Formula  System  Theory  Remark  Result
cyclic CH2CHCHCH2CHCHCHCH adsorbed on the Rh(100) surface  -  detailed balance with unit sticking on optB88-vdW//rev-vdW-DF2  the same calculation in rev-vdW-DF2 missed its lab check on binding energies  base-10 logarithm of the desorption rate constant in s⁻¹ at 200 °C -19.1; base-10 logarithm of the desorption rate constant in s⁻¹ at 300 °C -12.5; base-10 logarithm of the desorption rate constant in s⁻¹ at 400 °C -7.9
O_i near the a-Al2O3/a-InGaZnO4 interface  within amorphous InGaZnO4 at 3.0 Å from interface 2, bonding changes from 1 In + 1 O + 1 Zn at charge 0 to 1 Al + 2 In + 1 Zn at charge -2  HSE06  one site in one model; shallow levels aren't counted; includes a wider rearrangement of the stack; its depth differs with its charge  stable charge state q at EF = EV (amorphous InGaZnO4) 0.00 e; charge state of lowest formation energy at the conduction band minimum of amorphous InGaZnO4 -2 e
perovskite (BaZrO3)_8 cell with 1 O missing and Mg occupying 1 of the Zr positions  most favorable arrangement found, cell and ions relaxed, space group Cm (No. 8), referred to pseudo-cubic axes a ≤ b ≤ c  LDA  the same calculation in PBEsol on the r2SCAN+rVV10 structure missed its lab check  optical dielectric constant ε_opt (E ∥ a) 4.76; ion-clamped dielectric constant along b 4.76; optical permittivity ε∞ along c 4.76
beta-gallium oxide  defect pair of an oxygen vacancy and nitrogen on the oxygen site, on O bonded to 3 Ga at 1.91 Å on average and O bonded to 4 Ga at 2.01 Å on average, magnetization 0 μB per cell at charge +1 and 1 μB per cell at charge 0, not the lowest-energy form at charge +1  r2SCAN  one charge is never the lowest (negative U); one vibration describes it poorly; from an extrapolated curve; such barriers missed their lab check, and real ones can be far lower  classical electron trapping barrier from configuration-coordinate potential energy curves, defect charge +1 before capture 0.44 eV; Marcus electron-capture barrier, q = +1 0.30 eV